Computed values

Calculations on NTaTi₃ (Pm3̄m, cubic) with LDA+U yield a volume of 14.4 A^3/atom.
Calculations on Mg3Ir2PdIn3 (P-62m) with GGA-PBEsol yield an elastic stiffness constant C33 of 150.2 GPa, an elastic stiffness constant C44 of 42.00 GPa, a ν_VRH of 0.329, an aggregate compressional wave velocity V_P of 4.255 km s⁻¹, a polycrystalline transverse sound velocity of 2.148 km s⁻¹ and a θ_D from elastic constants of 276.6 K.
With r²SCAN0, we obtain for Al₃GaO₄P₄Zn₄ (P1, triclinic) a calculated band gap of 3.16 eV.
With LDA, we obtain for NWZr (Imma, orthorhombic) an average DOS within approximately ±0.2 eV of the Fermi level of 0.423 states/eV per atom.
With BEEF-vdW, we obtain for Li3MoO3F3 (R3) a ΔH_f of -2.63 eV atom⁻¹.
With r²SCAN, we obtain for V4TiC4 (I4/m) a calculated density of 5.465 g/cm^3, an average nearest-neighbor distance of 1.953 Å, a lattice parameter a of 6.655 Å, a cell length c of 4.112 Å and a ⟨d_NN⟩ (Ti site, 4-fold coordination) of 2.120 Å.
Calculations on BaLa₂Se₄ (Fd3̄m, cubic) with PET-MAD-S 1.6 (machine-learned potential) yield a lowest optical phonon frequency at Γ (imaginary shown as negative) of 38.31 cm⁻¹.
Calculations on MgO₃Si (Ibam, orthorhombic) (+1.12% shear strain between [001] and [010]) with PET-OMat-S (machine-learned potential) yield a lowest optical phonon frequency at Γ (imaginary shown as negative) of 23.61 cm⁻¹.
With mTASK, we obtain for GeSc₂Se₄ (C2/m, monoclinic) (remark: doubtful) a m_e* of 0.66 m0.
Calculations on Cu₄Si₂Ti₃ (P6̄2m, hexagonal) (on the lattice of Ti3Cu4Ge2) with GGA-PBEsol yield an average DOS within approximately ±0.2 eV of the Fermi level of 0.501 states/eV per atom.
With optPBE-vdW, we obtain for W2Mo4RuRh (Pmmm) an average DOS within approximately ±0.2 eV of the Fermi level of 1.198 states/eV per atom.
With r²SCAN+rVV10, we obtain for MoPt (P4/mmm, tetragonal) an ab-plane ρ × λ of 6.189 10⁻¹⁶ Ω m² and a ρλ along the c-axis of 9.122 10⁻¹⁶ Ω m².
Calculations on Cl₂ILi (P6₃/mmc, hexagonal) with optB88-vdW yield a m_e* of 0.53 m0.
With r²SCAN+rVV10, we obtain for AuCu₂InSn₂ (P4̄m2, tetragonal) a volume of 19.7 A^3/atom.
Calculations on AlAuZr (F4̄3m, cubic) with GGA-PBEsol yield an elastic stiffness constant C44 of 65.89 GPa, a ν_VRH of 0.305, an aggregate compressional wave velocity V_P of 4.895 km s⁻¹, a polycrystalline transverse sound velocity of 2.593 km s⁻¹ and a θ_D from elastic constants of 316.1 K.
Calculations on As4Se5 (P21/m) with r²SCAN50 yield a calculated direct band gap of 4.380 eV.